1. orthorhombic Bi2Se3, (201) facet, terminated by Se over Bi: r²SCAN+rVV10 outward displacement of the outermost Se atoms relative to the slab centre -0.10 angstrom